Q: What does r2SCAN with half a core hole give for an O atom (neighbours Ga at 1.85 Å (which has 5 O), Zn at 1.85 Å (4 O), In at 2.11 Å (5 O)) in low-density a-InGaZnO₄ model with ρ = 5.24 g·cm⁻³ (quenched structure 7, no defects, broadening of 1 eV, energy axis shifted so the ZnO peak matches experiment) (remark: such values missed their lab check; a learned potential made the glass)?
A: The oxygen K-edge XAS onset (0.25 Mb cross-section threshold) is 532.71 eV, the absorption-weighted mean photon energy ⟨E⟩ at the O K edge from 528 to 548 eV is 538.72 eV, the location of the 1st of 2 maxima in the O K-edge absorption cross-section is 536.9 eV and the photon energy of O K-edge absorption peak 2 of 2 is 544.2 eV.

Q: What does LAK with a full core hole on r2SCAN geometries give for an O atom (neighbours Ga at 1.87 Å (which has 4 O), Zn at 2.06 Å (5 O), In at 2.08 Å (5 O), Zn at 2.31 Å (5 O)) in amorphous multicomponent oxide with In, Ga and Zn cations in a mole ratio of 1:1:2 (quenched structure 8, no defects, broadening of 1 eV, energy axis shifted so the ZnO peak matches experiment) (remark: such values missed their lab check; a learned potential made the glass)?
A: The oxygen K-edge XAS onset (0.25 Mb cross-section threshold) is 531.66 eV, the absorption-weighted mean photon energy ⟨E⟩ at the O K edge from 528 to 548 eV is 538.40 eV, the location of the 1st of 3 maxima in the O K-edge absorption cross-section is 533.0 eV, the photon energy of O K-edge absorption peak 2 of 3 is 536.8 eV and the O K-edge XAS peak energy E_peak (3rd of 3) is 545.9 eV.

Q: What does r2SCAN with a full core hole give for an O atom (of a hydroxyl; neighbours Ga at 1.93 Å (which has 4 O), In at 2.33 Å (6 O), In at 2.60 Å (6 O); H at 0.973 Å; 0.97 Å from the defect) at interstitial H (charge +1; as a hydroxyl; nearest metals Ga at 2.4 Å, Zn at 2.7 Å, In at 2.7 Å, Ga at 2.8 Å and In at 3.2 Å) in amorphous multicomponent oxide with In, Ga and Zn cations in a mole ratio of 3:2:1 (1 eV broadening, energies calibrated against the measured ZnO peak) (remark: such values missed their lab check; a learned potential made the glass)?
A: The oxygen K-edge XAS onset (0.25 Mb cross-section threshold) is 533.83 eV, the absorption-weighted mean photon energy ⟨E⟩ at the O K edge from 528 to 548 eV is 538.99 eV, the location of the 1st of 4 maxima in the O K-edge absorption cross-section is 535.6 eV, the photon energy of O K-edge absorption peak 2 of 4 is 537.8 eV, the O K-edge XAS peak energy E_peak (3rd of 4) is 543.8 eV and the location of the 4th of 4 maxima in the O K-edge absorption cross-section is 546.3 eV.

Task: estimate the r2SCAN with half a core hole result for an O atom (neighbours Ga at 1.83 Å (which has 4 O), Ga at 1.90 Å (5 O), Zn at 2.20 Å (5 O)) in amorphous multicomponent oxide with In, Ga and Zn cations in a mole ratio of 1:4:1 (no defects, quench no. 4, restructured to lower energy, spectral broadening 1 eV, energy calibration based on the experimental peak position of ZnO) (remark: such values missed their lab check; a learned potential made the glass).
Answer: oxygen K-edge XAS onset (0.25 Mb cross-section threshold) 532.30 eV, absorption-weighted mean photon energy ⟨E⟩ at the O K edge from 528 to 548 eV 538.81 eV, location of the 1st of 2 maxima in the O K-edge absorption cross-section 535.1 eV and photon energy of O K-edge absorption peak 2 of 2 539.9 eV

Q: What does LAK with a full core hole on r2SCAN geometries give for an O atom (neighbours Ga at 1.81 Å (which has 4 O), Ga at 1.86 Å (4 O), Zn at 1.97 Å (4 O)) in amorphous In-Ga-Zn oxide (In:Ga:Zn = 1:3:2) (defect-free, quenched sample 6, 1 eV broadening, energy scale calibrated to ZnO's measured peak) (remark: such values missed their lab check; a learned potential made the glass)?
A: The oxygen K-edge XAS onset (0.25 Mb cross-section threshold) is 532.50 eV, the absorption-weighted mean photon energy ⟨E⟩ at the O K edge from 528 to 548 eV is 538.60 eV, the location of the 1st of 2 maxima in the O K-edge absorption cross-section is 535.4 eV and the photon energy of O K-edge absorption peak 2 of 2 is 536.8 eV.

Q: What does LAK with a full core hole on r2SCAN geometries give for an O atom (neighbours In at 2.10 Å (which has 5 O), In at 2.12 Å (5 O), In at 2.18 Å (6 O), In at 2.54 Å (6 O)) in amorphous In-Zn-O with In:Zn = 5:1 (quenched structure 4, no defects, broadening of 1 eV, energy axis shifted so the ZnO peak matches experiment) (remark: such values missed their lab check; a learned potential made the glass)?
A: The oxygen K-edge XAS onset (0.25 Mb cross-section threshold) is 531.30 eV, the absorption-weighted mean photon energy ⟨E⟩ at the O K edge from 528 to 548 eV is 538.25 eV, the location of the 1st of 3 maxima in the O K-edge absorption cross-section is 533.2 eV, the photon energy of O K-edge absorption peak 2 of 3 is 537.2 eV and the O K-edge XAS peak energy E_peak (3rd of 3) is 539.1 eV.

Q: What does r2SCAN with a full core hole give for an O atom (neighbours Ga at 1.97 Å (which has 5 O), Zn at 1.97 Å (4 O), Zn at 1.99 Å (4 O), Zn at 2.08 Å (5 O)) in amorphous Ga-Zn-O with Ga:Zn = 1:2 (quenched structure 3, no defects, broadening of 1 eV, energy axis shifted so the ZnO peak matches experiment) (remark: such values missed their lab check; a learned potential made the glass)?
A: The oxygen K-edge XAS onset (0.25 Mb cross-section threshold) is 532.38 eV, the absorption-weighted mean photon energy ⟨E⟩ at the O K edge from 528 to 548 eV is 538.64 eV, the location of the 1st of 2 maxima in the O K-edge absorption cross-section is 535.1 eV and the photon energy of O K-edge absorption peak 2 of 2 is 544.5 eV.

Q: What does r2SCAN with a full core hole give for an O atom (neighbours Ga at 1.90 Å (which has 5 O), Zn at 1.91 Å (5 O), Zn at 1.92 Å (4 O)) in amorphous multicomponent oxide with In, Ga and Zn cations in a mole ratio of 2:1:3 (quenched structure 2, no defects, broadening of 1 eV, energy axis shifted so the ZnO peak matches experiment) (remark: such values missed their lab check; a learned potential made the glass)?
A: The oxygen K-edge XAS onset (0.25 Mb cross-section threshold) is 531.90 eV, the absorption-weighted mean photon energy ⟨E⟩ at the O K edge from 528 to 548 eV is 538.97 eV, the location of the 1st of 2 maxima in the O K-edge absorption cross-section is 534.1 eV and the photon energy of O K-edge absorption peak 2 of 2 is 539.7 eV.